Simulation summary

| Crystal | System | Functional | Remark | Result |
|---|---|---|---|---|
| protonolysis reaction SiCl₃OH(g) + H₂O(g) → SiCl₂(OH)₂(g) + HCl(g) | - | CCSD(T)//ωB97X-D3(BJ) | the same calculation in ωB97M-V missed its lab check on activation energies; part of the path wasn't followed, so the barrier may be higher | activation enthalpy at 298 K (from separated reactants, singlet path) 72.2 kJ/mol |
| the gas-phase protolysis Sn(CH3)4 + CH3OH → Sn(CH3O)(CH3)3 + CH4 | - | PBE0-D3(BJ)//ωB97X-D3(BJ) | the same calculation in ωB97M-V missed its lab check on activation energies | activation enthalpy at 298 K (from separated reactants, singlet path) 123.6 kJ/mol |
| the gas-phase abstraction SiBr4 + GeH3 → SiBr3 + GeH3Br | - | ωB97M-V//ωB97X-D3(BJ) | this method missed its lab check on activation energies | activation enthalpy at 298 K (from separated reactants, doublet path) 49.0 kJ/mol |
| protonolysis reaction WO(OH)Cl₃(g) + H₂O(g) → WO(OH)₂Cl₂(g) + HCl(g) | - | PBE0-D3(BJ)//ωB97X-D3(BJ) | the same calculation in ωB97M-V missed its lab check on activation energies; the saddle lies below the separated products | activation enthalpy at 298 K (from separated reactants, singlet path) -5.2 kJ/mol |
| the gas-phase abstraction Cu(P(CH3)3)(acac) + Cl → Cu(CH3C(O)CHC(CH2)O)(P(CH3)3) + HCl | acac: acetylacetonate | r2SCAN-D4//ωB97X-D3(BJ) | the same calculation in ωB97M-V missed its lab check on activation energies; the saddle lies below the separated products | activation enthalpy at 298 K (from separated reactants, doublet path) -70.2 kJ/mol |
| gas-phase protolysis SiH(CH3)3 + CH3C(O)OH → Si(CH3)3(OC(CH3)(O)) + H2 | - | PW6B95-D3(BJ)//ωB97X-D3(BJ) | the same calculation in ωB97M-V missed its lab check on activation energies | activation enthalpy at 298 K (from separated reactants, singlet path) 107.2 kJ/mol |
| protonolysis reaction In(CH₃)₃(g) + HBr(g) → In(CH₃)₂Br(g) + CH₄(g) | - | ωB97M-V//ωB97X-D3(BJ) | this method missed its lab check on activation energies | activation enthalpy at 298 K (from separated reactants, singlet path) 7.4 kJ/mol |
| gas-phase ligand-exchange reaction InF₃ + SiH(CH₃)₃ → InHF₂ + SiF(CH₃)₃ | - | PW6B95-D3(BJ)//ωB97X-D3(BJ) | not checked against measurements | activation enthalpy at 298 K (from separated reactants, singlet path) -31.8 kJ/mol |
| gas-phase protolysis TaH3Cp2 + CH3SH → TaH3(CH3S)Cp + CpH | - | r2SCAN-D4//ωB97X-D3(BJ) | the same calculation in ωB97M-V missed its lab check on activation energies; part of the path wasn't followed, so the barrier may be higher | activation enthalpy at 298 K (from separated reactants, singlet path) 142.9 kJ/mol |
| the gas-phase ligand exchange Ti(CH3)2Cp2 + SiH3N(CH3)2 → Ti(N(CH3)2)(CH3)Cp2 + SiH3CH3 | - | PBE0-D3(BJ)//ωB97X-D3(BJ) | not checked against measurements | activation enthalpy at 298 K (from separated reactants, singlet path) 154.4 kJ/mol |
| protonolysis reaction AlF₂I(g) + HI(g) → AlFI₂(g) + HF(g) | - | PW6B95-D3(BJ)//ωB97X-D3(BJ) | the same calculation in ωB97M-V missed its lab check on activation energies; the saddle lies below the separated products | activation enthalpy at 298 K (from separated reactants, singlet path) -3.8 kJ/mol |
| gas-phase ligand-exchange reaction BBr₃ + SiH(CH₃)₃ → BHBr₂ + SiBr(CH₃)₃ | - | ωB97M-V//ωB97X-D3(BJ) | not checked against measurements | activation enthalpy at 298 K (from separated reactants, singlet path) 39.7 kJ/mol |